DFT results

F-43m InAs host with selenium incorporated at 3.12% of the arsenic lattice positions (5.6×10²⁰ cm⁻³), periodic doping with neutral atoms, cell held at the pristine r2SCAN+rVV10 size and shape by r2SCAN meta-GGA (remark: not checked against measurements) => change from spin-orbit coupling in the Fermi level's depth in the band (undoped host with as many electrons in rigid bands) -0.003 eV
polar o-HfO2 with 6.25% of the cations replaced by Ti, cell relaxed to zero stress, single Hf30Ti2O64 SQS, lowest-energy polarization inversion path found with no imposed uniformity, 32 f.u. by DFT-LDA (remark: not checked against measurements) => switching barrier 55.5 meV per formula unit
W(CO)6 adsorbed on bare Si(100), with buckled dimers (p(2×2)), coverage 0.85 per nm², intact by HSE06-D3//r2SCAN+rVV10 (remark: the same calculation in r2SCAN+rVV10 missed its lab check; at best metastable, as a reacted form is lower in r2SCAN+rVV10) => adsorption energy (negative if bound) -0.79 eV
bixbyite diindium trioxide (space group Ia-3, No. 206), silicon atom occupying an indium lattice site neighboring interstitial oxygen (Si_In–O_i), charge 0, spin 1/2, on the In site with 6 O at a mean 2.19 Å, about C1 symmetry, nucleus: In with 6 O at 2.09 to 2.29 Å, 2.25 Å from the atom with the most spin by PBEsol on HSE06 geometries (remark: this charge is never the stable one) => quadrupole coupling eQVzz/h of ¹¹⁵In -158 MHz, net spin on the atom (in its Voronoi cell) -0.005 electrons
gas-phase reaction Ta(NEt2)5 + H2O → Ta(NEt2)4(OH) + HNEt2 by PBE0-D3(BJ) (remark: not checked against measurements; the reactants first form a complex; the barrier from the reactants' complex may be much higher) => activation enthalpy at 298 K (one step, from separated reactants) 1.0 kJ/mol, activation entropy at 298 K and 1 bar (one step, from separated reactants) -174 J/(mol K)
dissociation of adsorbed N2H4 into 2 adsorbed NH2 on Ir(111) by harmonic transition-state theory on optB88-vdW//rev-vdW-DF2 (remark: the same calculation in rev-vdW-DF2 missed its lab check on barriers) => log10 of the forward rate constant in s⁻¹ (200 °C) 11.5, log10 of the forward rate constant in s⁻¹ (300 °C) 11.8, log10 of the forward rate constant in s⁻¹ (400 °C) 12.0, log10 of the backward rate constant in s⁻¹ (300 °C, per site at unit coverages) 1.5, log10 of the reaction probability per collision from the gas (300 °C) 0.0
the gas-phase dissociative electron attachment e⁻ + FeI2(CO)2 → FeI(CO)2 + I⁻ by B2GP-PLYP-D3(BJ)//ωB97X-D3(BJ) (remark: not checked against measurements; a ground state's spin is unsure) => thermochemical threshold energy at 0 K -0.94 eV
Re on Ag(111) in pseudomorphic registry by RPBE (remark: the same calculation in r2SCAN+rVV10 missed its lab check on wetting) => energy per atom to add monolayer 1 from the unstrained bulk metal (negative if it wets) 2.48 eV, energy per atom to add monolayer 2 from the unstrained bulk metal -0.74 eV, energy per atom to add monolayer 3 from the unstrained bulk metal 0.57 eV, change in surface energy from the first monolayer, against the bulk metal 5.17 J/m², binding energy per atom of the first monolayer against free atoms (positive if bound) 4.57 eV, energy per atom to bury the first monolayer under the substrate's top layer -0.52 eV
interstitially incorporated Cu in amorphous La2O3, q = -1, ensemble mean over amorphous models, lowest-energy site in each by r2SCAN meta-GGA (remark: this method missed its lab check; a learned potential made the glass) => distance from Cu to its nearest atom 2.41 Å
a-InGaZnO (In:Ga:Zn = 5:1:6) with one O atom replaced by F, oxygen site, original nearest neighbors: Ga 1.84 Å, In 2.06 Å, In 2.16 Å by DD-PBE0 (remark: a learned potential made the glass; not checked against measurements; one site in one model; includes a lasting rearrangement of the glass) => transition level below conduction band (+1/-1) -0.51 eV
amorphous form of InGaZnO4, O atom (bonded to 2 In and 1 Ga; 3.62 Å from the defect) at an O vacancy holding one H (charge +1; as H on metal; the missing O was bonded to 2 In and 1 Zn; nearest metals In at 2.0 Å, In at 2.2 Å, Zn at 2.6 Å, Ga at 3.4 Å and Ga at 3.6 Å) by HSE06 on r2SCAN geometries (remark: such values missed their lab check; a learned potential made the glass; includes a lasting rearrangement of the glass) => quadrupole coupling C_Q of ¹⁷O 6.30 MHz
reaction Nb(CH3)3Cl2(g) + Si3H8(g) → NbSi2(s) + SiCl2(g) + 5/2 H2(g) + 3 CH4(g) by rev-vdW-DF2 (remark: this method missed its lab check, putting depositions too far uphill) => electronic reaction energy -3.66 eV, reaction free energy with each gas at 1 bar (200 °C) -5.75 eV, reaction free energy with each gas at 1 bar (300 °C) -6.19 eV, reaction free energy with each gas at 1 bar (400 °C) -6.62 eV
amorphous In-Zn oxide (In:Zn = 1:1), In atom (neighbours O at 2.08, 2.12, 2.15, 2.20 and 2.23 Å; H at 2.22 Å; nearest metal Zn at 2.93 Å; 2.22 Å from the defect) at interstitial H (charge 0; as H on metal; nearest metals Zn at 1.7 Å, In at 2.2 Å, Zn at 2.3 Å, In at 2.6 Å and Zn at 2.9 Å) by r2SCAN meta-GGA (remark: a learned potential made the glass; the structure isn't a minimum in HSE06; this form is never the stable one in HSE06) => net s spin on the atom (in its PAW sphere) -0.006 electrons, net p spin on the atom (in its PAW sphere) -0.001 electrons, net d spin on the atom (in its PAW sphere) 0.009 electrons
polar o-ZrO2 with 6.25% of the cations replaced by Si, (001) film, in-plane biaxial strain -3%, a single quasi-random Zr30Si2O64 configuration by DFT (PBEsol) (remark: not checked against measurements) => mean static permittivity (at fixed strain) 24.4, static permittivity normal to the film (at fixed strain) 28.1, mean optical permittivity 5.44, static permittivity along the long axis a (at fixed strain) 20.9, static permittivity along b (at fixed strain) 24.2, static permittivity along the polar axis c (at fixed strain) 28.1
the gas-phase reaction RhF4 → RhF3 + F by a collision-limit estimate on ωB97M(2)//PBE0-D3(BJ) with Lindemann falloff (remark: not checked against measurements) => log10 of an upper bound on the rate constant in s⁻¹ (300 °C, in 100 Pa of N2) -9.4
the gas-phase dissociative electron attachment e⁻ + SnMe3(tBu) → SnMe2(tBu) + CH3⁻ by r2SCAN-D4//ωB97X-D3(BJ) (remark: not checked against measurements) => thermochemical threshold energy at 0 K 2.79 eV
3C-SiC (F-43m) with Ga on 3.7% of the C sites (1.8×10²¹ cm⁻³), periodic array of neutral dopants, at the undoped r2SCAN lattice, no spin-orbit coupling by HSE06 on r2SCAN geometries (remark: not checked against measurements; the valence band edge is ill-defined) => theoretical mean energy of the second-lowest minority-spin Ga p level in the gap (above the valence band edge) 1.76 eV, theoretical bottom of the second-lowest minority-spin Ga p level in the gap (above the valence band edge) 1.76 eV, theoretical top of the second-lowest minority-spin Ga p level in the gap (above the valence band edge) 1.76 eV, filling of the second-lowest minority-spin Ga p level in the gap 38 %, share on Ga of the second-lowest minority-spin Ga p level in the gap 31 %
aqueous reaction SiF3-OB(OH)3⁻ + HF (Si–O cleavage, cluster model of borosilicate glass), 3 additional explicit water molecules, 1 M etchant, associative mechanism by PBE0-D3(BJ)/SMD//B3LYP-D4 (remark: this method missed its lab check; the change with temperature is unreliable) => log10 of the Eyring rate per bond in s⁻¹ (80 °C, 1 mol/L of etchant) 8.6
wurtzite GaN alloyed with Sc at 25% of the cation sites, (0001) thin film under -1% biaxial strain, one quasirandom Ga36Sc12N48 supercell, monodomain state by r2SCAN+rVV10 (remark: not checked against measurements) => elastic constant C11 312 GPa, elastic constant C12 152 GPa, elastic constant C13 125 GPa, elastic constant C33 292 GPa, elastic constant C44 77 GPa
dried a-SiO2 with strained, exposed Si sites and 1.4 free OH/nm², reaction BCl3 → BCl2* + Cl*, surface cell area 1.45 nm² by rev-vdW-DF2//r2SCAN+rVV10 (remark: not checked against measurements; one patch of a glass that a learned potential made; the slab has a lower form) => reaction energy (from the separated reactants to the adsorbed products) -1.67 eV
surface reaction MoF6_ads → MoF5_ads + F_ads on Mo(110) with 7.1 × 10¹⁴ cm⁻² of preadsorbed F, supercell area of 1.12 nm² by harmonic transition-state theory on RPBE//rev-vdW-DF2 (remark: the layer rearranges into a higher form than its reference, and a lower one may exist; it may split as it lands; no saddle, as the path falls straight to the products; further bonds break past the saddle) => log10 of the backward rate constant in s⁻¹ (300 °C, per site at unit coverages) -2.9
dissociative attachment process e + CHI3 → H⁻ + CI3 in the gas phase by PBE0-D3(BJ)//ωB97X-D3(BJ) (remark: not checked against measurements) => thermochemical threshold energy at 0 K 3.11 eV
(211) surface of antipolar orthorhombic (Pbca) HfO2, long axis a, with water at a chemical potential of -1.0 eV from a free molecule's energy at 0 K, lowest termination found by r2SCAN+rVV10 (remark: not checked against measurements) => water coverage 8.9 H2O per nm²
SiO2/relaxed Si0.25Ge0.75(001), O atom (bonded to 2 Si at 1.62 to 1.63 Å with an angle of 137°; 5.7 Å into the amorphous SiO2 from the interface) in a stack by HSE06 ΔSCF (remark: atoms' shifts narrowly missed their lab check; one small model of the interface; the alloy is an ordered stand-in) => core-level O 1s binding-energy shift (relative to the mean line inside the amorphous SiO2) 0.00 eV